DFT results

crystal  case  functional  remark  shortest C–Ru bond length between adsorbate and surface [Å]  longest intra-adsorbate Ru-C bond length [Å]  longest C-C bond length in the adsorbate [Å]
Ru(CH2CHCH2)2(cod) adsorbed on Ru(0001) precovered with 10.1 H per nm²  1.59 nm² cell, cod: 1,5-cyclooctadiene  rev-vdW-DF2  the search may have missed a lower arrangement of the layer  2.32  2.39  1.54